| compound | symmetry | method | mean Mo–neighbor distance (10 nearest neighbors) [Å] |
|---|---|---|---|
| ordered TiMo$_{0.5}$W$_{0.5}$Si$_{4}$ | C222, No. 21 | DFT-PBE | 2.671 |